When the gas-phase reaction [Ba(NMe2)2]2 → 2 Ba(NMe2)2 is calculated with a collision-limit estimate on ωB97M-V//PBE0-D3(BJ) (remark: not checked against measurements), the log10(k∞,max/s⁻¹) at 200 °C is -5.5, the log10(k∞,max/s⁻¹) at 300 °C is -1.2 and the log10(k∞,max/s⁻¹) at 400 °C is 1.7.

We ran a collision-limit estimate on CCSD(T)//PBE0-D3(BJ) on the gas-phase reaction CuCl(py) → CuCl + pyridine (py: pyridine) (remark: not checked against measurements) and found that its log10(k∞,max/s⁻¹) at 200 °C is -5.0, its log10(k∞,max/s⁻¹) at 300 °C is -1.0 and its log10(k∞,max/s⁻¹) at 400 °C is 1.8.

When the gas-phase reaction TiBr(NMe2)3 → TiBr(NMe2)2 + NMe2 is calculated with a collision-limit estimate on PBE0-D3(BJ) (remark: not checked against measurements), the log10(k∞,max/s⁻¹) at 200 °C is -14.1, the log10(k∞,max/s⁻¹) at 300 °C is -8.1 and the log10(k∞,max/s⁻¹) at 400 °C is -3.8.

When the gas-phase reaction [La(OMe)3]2 → 2 La(OMe)3 is calculated with a collision-limit estimate on ωB97M(2)//PBE0-D3(BJ) (remark: not checked against measurements), the log10(k∞,max/s⁻¹) at 200 °C is -4.5, the log10(k∞,max/s⁻¹) at 300 °C is -0.3 and the log10(k∞,max/s⁻¹) at 400 °C is 2.6.

When the gas-phase reaction Mo(CO)5(N2) → Mo(CO)5 + N2 is calculated with a collision-limit estimate on r²SCAN-D4//PBE0-D3(BJ) (remark: not checked against measurements), the log10(k∞,max/s⁻¹) at 200 °C is 7.5, the log10(k∞,max/s⁻¹) at 300 °C is 9.2 and the log10(k∞,max/s⁻¹) at 400 °C is 10.5.

We ran a collision-limit estimate on ωB97M(2)//PBE0-D3(BJ) on the gas-phase reaction Zn(allyl)Cl → ZnCl + allyl (remark: not checked against measurements) and found that its log10(k∞,max/s⁻¹) at 200 °C is -9.8, its log10(k∞,max/s⁻¹) at 300 °C is -5.0 and its log10(k∞,max/s⁻¹) at 400 °C is -1.6.

When the gas-phase reaction GaCl2(OSiH3) → GaCl2 + OSiH3 is calculated with a collision-limit estimate on CCSD(T)//PBE0-D3(BJ) (remark: not checked against measurements), the log10(k∞,max/s⁻¹) at 200 °C is -30.4, the log10(k∞,max/s⁻¹) at 300 °C is -21.8 and the log10(k∞,max/s⁻¹) at 400 °C is -15.8.

We ran a collision-limit estimate on ωB97M-V//PBE0-D3(BJ) on the gas-phase reaction P(nPr)3 → P(nPr)2 + nPr (remark: not checked against measurements) and found that its log10(k∞,max/s⁻¹) at 200 °C is -12.6, its log10(k∞,max/s⁻¹) at 300 °C is -6.8 and its log10(k∞,max/s⁻¹) at 400 °C is -2.7.

When the gas-phase reaction Ru(PhEt)(tBu-dad) → Ru(PhEt) + tBu-dad (PhEt: ethylbenzene, tBu-dad: 1,4-di-tert-butyl-1,4-diazabutadiene) is calculated with a collision-limit estimate on ωB97M(2)//PBE0-D3(BJ) (remark: not checked against measurements; the functionals disagree widely), the log10(k∞,max/s⁻¹) at 200 °C is -20.7, the log10(k∞,max/s⁻¹) at 300 °C is -13.3 and the log10(k∞,max/s⁻¹) at 400 °C is -8.1.

When the gas-phase reaction LaCp3(CO) → LaCp3 + CO is calculated with a collision-limit estimate on ωB97M(2)//PBE0-D3(BJ) (remark: not checked against measurements), the log10(k∞,max/s⁻¹) at 200 °C is 12.6.

When the gas-phase reaction Se(NMe2)2 → Se(NMe2) + NMe2 is calculated with a collision-limit estimate on r²SCAN-D4//PBE0-D3(BJ) (remark: not checked against measurements), the log10(k∞,max/s⁻¹) at 200 °C is 3.4, the log10(k∞,max/s⁻¹) at 300 °C is 6.3 and the log10(k∞,max/s⁻¹) at 400 °C is 8.3.

When the gas-phase reaction BCl2(NCO) → BCl2 + NCO is calculated with a collision-limit estimate on PBE0-D3(BJ) (remark: not checked against measurements), the log10(k∞,max/s⁻¹) at 200 °C is -41.8, the log10(k∞,max/s⁻¹) at 300 °C is -31.3 and the log10(k∞,max/s⁻¹) at 400 °C is -23.9.

We ran a collision-limit estimate on ωB97M(2)//PBE0-D3(BJ) on the gas-phase reaction HfF4(C2H4) → HfF4 + C2H4 (remark: not checked against measurements) and found that its log10(k∞,max/s⁻¹) at 200 °C is 12.6.

We ran a collision-limit estimate on PBE0-D3(BJ) on the gas-phase reaction Pt(MeCp)2 → Pt(MeCp) + MeCp (remark: not checked against measurements) and found that its log10(k∞,max/s⁻¹) at 200 °C is -13.6, its log10(k∞,max/s⁻¹) at 300 °C is -7.5 and its log10(k∞,max/s⁻¹) at 400 °C is -3.2.

When the gas-phase reaction SiF2(OH)2 → SiF2(OH) + OH is calculated with a collision-limit estimate on ωB97M-V//PBE0-D3(BJ) (remark: not checked against measurements), the log10(k∞,max/s⁻¹) at 200 °C is -45.6, the log10(k∞,max/s⁻¹) at 300 °C is -34.5 and the log10(k∞,max/s⁻¹) at 400 °C is -26.6.

When the gas-phase reaction SbH2(SMe) → SbH2 + SMe is calculated with a collision-limit estimate on PBE0-D3(BJ) (remark: not checked against measurements), the log10(k∞,max/s⁻¹) at 200 °C is -7.7, the log10(k∞,max/s⁻¹) at 300 °C is -3.3 and the log10(k∞,max/s⁻¹) at 400 °C is -0.2.

When the gas-phase reaction GaMe2(NHMe) → GaMe2 + NHMe is calculated with a collision-limit estimate on ωB97M(2)//PBE0-D3(BJ) (remark: not checked against measurements), the log10(k∞,max/s⁻¹) at 200 °C is -21.5, the log10(k∞,max/s⁻¹) at 300 °C is -14.5 and the log10(k∞,max/s⁻¹) at 400 °C is -9.5.

When the gas-phase reaction [Mg(tBu)2]2 → 2 Mg(tBu)2 is calculated with a collision-limit estimate on ωB97M(2)//PBE0-D3(BJ) (remark: not checked against measurements), the log10(k∞,max/s⁻¹) at 200 °C is 8.4, the log10(k∞,max/s⁻¹) at 300 °C is 10.4 and the log10(k∞,max/s⁻¹) at 400 °C is 11.8.

We ran a collision-limit estimate on ωB97M(2)//PBE0-D3(BJ) on the gas-phase reaction GaMeCl2 → GaMeCl + Cl (remark: not checked against measurements) and found that its log10(k∞,max/s⁻¹) at 200 °C is -30.4, its log10(k∞,max/s⁻¹) at 300 °C is -22.2 and its log10(k∞,max/s⁻¹) at 400 °C is -16.4.

We ran a collision-limit estimate on ωB97M-V//PBE0-D3(BJ) on the gas-phase reaction GaMe2(CF3) → GaMe2 + CF3 (remark: not checked against measurements) and found that its log10(k∞,max/s⁻¹) at 200 °C is -18.0, its log10(k∞,max/s⁻¹) at 300 °C is -11.7 and its log10(k∞,max/s⁻¹) at 400 °C is -7.3.

When the gas-phase reaction SeMe(OEt) → SeMe + OEt is calculated with a collision-limit estimate on CCSD(T)//PBE0-D3(BJ) (remark: not checked against measurements), the log10(k∞,max/s⁻¹) at 200 °C is -6.2, the log10(k∞,max/s⁻¹) at 300 °C is -1.8 and the log10(k∞,max/s⁻¹) at 400 °C is 1.2.

We ran a collision-limit estimate on ωB97M-V//PBE0-D3(BJ) on the gas-phase reaction GaMe2(NHiPr) → GaMe2 + NHiPr (remark: not checked against measurements) and found that its log10(k∞,max/s⁻¹) at 200 °C is -20.2, its log10(k∞,max/s⁻¹) at 300 °C is -13.2 and its log10(k∞,max/s⁻¹) at 400 °C is -8.2.

When the gas-phase reaction AlMe(OH)2 → AlMe(OH) + OH is calculated with a collision-limit estimate on r²SCAN-D4//PBE0-D3(BJ) (remark: not checked against measurements), the log10(k∞,max/s⁻¹) at 200 °C is -39.3, the log10(k∞,max/s⁻¹) at 300 °C is -29.3 and the log10(k∞,max/s⁻¹) at 400 °C is -22.3.

When the gas-phase reaction Ge(dmae)2 → Ge(dmae) + dmae (dmae: 2-dimethylaminoethoxo) is calculated with a collision-limit estimate on CCSD(T)//PBE0-D3(BJ) (remark: not checked against measurements), the log10(k∞,max/s⁻¹) at 200 °C is -23.8, the log10(k∞,max/s⁻¹) at 300 °C is -15.9 and the log10(k∞,max/s⁻¹) at 400 °C is -10.3.

We ran a collision-limit estimate on ωB97M(2)//PBE0-D3(BJ) on the gas-phase reaction Zr(NH2)(NMe2)3 → Zr(NMe2)3 + NH2 (remark: not checked against measurements) and found that its log10(k∞,max/s⁻¹) at 200 °C is -29.0, its log10(k∞,max/s⁻¹) at 300 °C is -20.9 and its log10(k∞,max/s⁻¹) at 400 °C is -15.3.

When the gas-phase reaction MnCp(CO)2(PF3) → MnCp(CO)2 + PF3 is calculated with a collision-limit estimate on ωB97M-V//PBE0-D3(BJ) (remark: not checked against measurements; unsure, as CCSD(T) disagrees; a ground state's spin is unsure), the log10(k∞,max/s⁻¹) at 200 °C is 0.8, the log10(k∞,max/s⁻¹) at 300 °C is 4.2 and the log10(k∞,max/s⁻¹) at 400 °C is 6.6.

When the gas-phase reaction PdMe2(PMe3)2 → PdMe(PMe3)2 + Me is calculated with a collision-limit estimate on r²SCAN-D4//PBE0-D3(BJ) (remark: not checked against measurements), the log10(k∞,max/s⁻¹) at 200 °C is -4.1, the log10(k∞,max/s⁻¹) at 300 °C is 0.0 and the log10(k∞,max/s⁻¹) at 400 °C is 2.8.

When the gas-phase reaction Si(nPr)Cl3 → SiCl3 + nPr is calculated with a collision-limit estimate on ωB97M(2)//PBE0-D3(BJ) (remark: not checked against measurements), the log10(k∞,max/s⁻¹) at 200 °C is -22.9, the log10(k∞,max/s⁻¹) at 300 °C is -15.4 and the log10(k∞,max/s⁻¹) at 400 °C is -10.1.

We ran a collision-limit estimate on r²SCAN-D4//PBE0-D3(BJ) on the gas-phase reaction Pt(CO)2 → Pt(CO) + CO (remark: not checked against measurements) and found that its log10(k∞,max/s⁻¹) at 200 °C is -7.6, its log10(k∞,max/s⁻¹) at 300 °C is -3.3 and its log10(k∞,max/s⁻¹) at 400 °C is -0.3.

We ran a collision-limit estimate on PBE0-D3(BJ) on the gas-phase reaction YCp2(OiPr) → YCp2 + OiPr (remark: not checked against measurements) and found that its log10(k∞,max/s⁻¹) at 200 °C is -32.3, its log10(k∞,max/s⁻¹) at 300 °C is -23.3 and its log10(k∞,max/s⁻¹) at 400 °C is -16.9.

When the gas-phase reaction TiCl3(OiPr) → TiCl3 + OiPr is calculated with a collision-limit estimate on ωB97M-V//PBE0-D3(BJ) (remark: not checked against measurements; unsure, as CCSD(T) disagrees), the log10(k∞,max/s⁻¹) at 200 °C is -23.1, the log10(k∞,max/s⁻¹) at 300 °C is -15.7 and the log10(k∞,max/s⁻¹) at 400 °C is -10.5.

When the gas-phase reaction FeI → Fe + I is calculated with a collision-limit estimate on r²SCAN-D4//PBE0-D3(BJ) (remark: not checked against measurements; a ground state's spin is unsure), the log10(k∞,max/s⁻¹) at 200 °C is -12.5, the log10(k∞,max/s⁻¹) at 300 °C is -7.8 and the log10(k∞,max/s⁻¹) at 400 °C is -4.5.